Calculated properties

the gas-phase dissociation TeCl(NMe2) → Te(NMe2) + Cl was studied in ωB97M-V//ωB97X-D3(BJ) (remark: not checked against measurements), where its bond strength (BDE, 0 K) equals 2.75 eV.
Within PBE0-D3(BJ)//ωB97X-D3(BJ), IrHCl → IrH + Cl (gas phase) (remark: not checked against measurements) is found to have a bond strength (BDE, 0 K) of 3.38 eV.
the reaction SnCl2(C2H4)(g) → SnCl2(g) + C2H4(g) was studied in PBE0-D3(BJ)//ωB97X-D3(BJ) (remark: not checked against measurements), where its bond strength (BDE, 0 K) equals 0.38 eV.
the gas-phase dissociation Sn(nBu)Cl2 → Sn(nBu)Cl + Cl was studied in ωB97M-V//ωB97X-D3(BJ) (remark: not checked against measurements), where its bond strength (BDE, 0 K) equals 2.56 eV.
Within r2SCAN-D4//ωB97X-D3(BJ), the gas-phase dissociation GeHMeCl2 → GeMeCl2 + H (remark: not checked against measurements) is found to have a bond strength (BDE, 0 K) of 3.26 eV.
Within PBE0-D3(BJ)//ωB97X-D3(BJ), the gas-phase dissociation MoOClI → MoClI + O (remark: not checked against measurements) is found to have a bond strength (BDE, 0 K) of 6.40 eV.
Within PBE0-D3(BJ)//ωB97X-D3(BJ), the gas-phase dissociation Mo(MeCp)(CO)2(NO) → Mo(CO)2(NO) + MeCp (remark: not checked against measurements; the double hybrid and the other functionals disagree) is found to have a bond strength (BDE, 0 K) of 4.90 eV.
Within PBE0-D3(BJ)//ωB97X-D3(BJ), TaO2Br → TaOBr + O (gas phase) (remark: not checked against measurements; a ground state's spin is unsure) is found to have a bond strength (BDE, 0 K) of 6.79 eV.
BH2(NH3) → BH(NH3) + H (gas phase) was studied in ωB97M-V//ωB97X-D3(BJ) (remark: not checked against measurements; a ground state's spin is unsure), where its bond strength (BDE, 0 K) equals 4.08 eV.
Within CCSD(T)//ωB97X-D3(BJ), AsH2I → AsH2 + I (gas phase) (remark: not checked against measurements) is found to have a bond strength (BDE, 0 K) of 1.97 eV.
the gas-phase dissociation GaMe(OH) → Ga(OH) + CH3 was studied in ωB97M-V//ωB97X-D3(BJ) (remark: not checked against measurements), where its bond strength (BDE, 0 K) equals 0.85 eV.
VCl3(SH) → VCl2(SH) + Cl (gas phase) was studied in B2GP-PLYP-D3(BJ)//ωB97X-D3(BJ) (remark: not checked against measurements), where its bond strength (BDE, 0 K) equals 3.54 eV.
the gas-phase dissociation Co(CO)2(NO)(CNMe) → Co(CO)2(NO) + CNMe (CNMe: methyl isocyanide) was studied in B2GP-PLYP-D3(BJ)//ωB97X-D3(BJ) (remark: not checked against measurements), where its bond strength (BDE, 0 K) equals 1.81 eV.
the reaction Mo(CO)4(NH3)(g) → Mo(CO)3(NH3)(g) + CO(g) was studied in ωB97M-V//ωB97X-D3(BJ) (remark: not checked against measurements), where its bond strength (BDE, 0 K) equals 1.44 eV.
the gas-phase dissociation nPrCOOH → CH2C(O)OH + C2H5 (parent molecule: butyric acid) was studied in PBE0-D3(BJ)//ωB97X-D3(BJ) (remark: not checked against measurements), where its bond strength (BDE, 0 K) equals 3.48 eV.
Within PBE0-D3(BJ)//ωB97X-D3(BJ), the gas-phase dissociation LaO(OH) → LaO + OH (remark: not checked against measurements) is found to have a bond strength (BDE, 0 K) of 4.61 eV.